Calculated properties

At the r2SCAN meta-GGA level, an O atom (bonded to 3 Ga; 3.99 Å from the defect) at interstitial H (charge +1; as a hydroxyl; nearest metals Ga at 2.5 Å, Ga at 2.6 Å, In at 2.6 Å, In at 2.7 Å and In at 2.7 Å) in a-InGaZnO4 (cooling rate 3 K/ps) (remark: such values missed their lab check; a learned potential made the glass) shows a quadrupole coupling C_Q of ¹⁷O of 5.32 MHz and a field-gradient asymmetry η of 0.34.